Computed values

We ran r2SCAN+rVV10 on a freestanding (111)-oriented ZrO₂ thin film 5 cation layers thick, cut from the ferroelectric orthorhombic Pca2_1 phase (clean slab at -3% equibiaxial strain, polar axis along [001], surfaces named for the initial (as-cut) polarization direction) (remark: not checked against measurements; the film left that phase as it relaxed, and what it became depends on the search) and found that its d_1,2 (cation layers numbered from the P+ surface) is 2.998 Å, its d_2,3 (cation layers numbered from the P+ surface) is 3.054 Å, its d_3,4 (cation layers numbered from the P+ surface) is 3.054 Å and its d_4,5 (cation layers numbered from the P+ surface) is 2.998 Å.

We ran r2SCAN+rVV10 on a freestanding (010)-oriented HfO₂ thin film 6 cation layers thick, cut from the ferroelectric orthorhombic Pca2_1 phase (polar c axis, 2×1 supercell, clean surfaces) (remark: not checked against measurements) and found that its out-of-plane distance between metal-ion layers 1 and 2, numbered from the termination with the higher vacuum level is 2.427 Å, its out-of-plane distance between metal-ion layers 2 and 3, numbered from the termination with the higher vacuum level is 2.668 Å, its out-of-plane distance between metal-ion layers 3 and 4, numbered from the termination with the higher vacuum level is 2.336 Å, its out-of-plane distance between metal-ion layers 4 and 5, numbered from the termination with the higher vacuum level is 2.668 Å and its out-of-plane distance between metal-ion layers 5 and 6, numbered from the termination with the higher vacuum level is 2.430 Å.

When a freestanding (001)-oriented Hf₀.₅Zr₀.₅O₂ thin film 8 cation layers thick, cut from the ferroelectric orthorhombic Pca2_1 phase (c as the polar axis, Hf and Zr alternating plane by plane, 26 Å² slab cell with 1 × (F replacing O on its negative face plus F⁻ added on its positive face)) is calculated with r2SCAN+rVV10 (remark: not checked against measurements), the d_1,2 (cation layers numbered from the P+ surface) is 2.393 Å, the d_2,3 (cation layers numbered from the P+ surface) is 2.511 Å, the d_3,4 (cation layers numbered from the P+ surface) is 2.517 Å, the d_4,5 (cation layers numbered from the P+ surface) is 2.527 Å, the d_5,6 (cation layers numbered from the P+ surface) is 2.524 Å and the d_6,7 (cation layers numbered from the P+ surface) is 2.543 Å.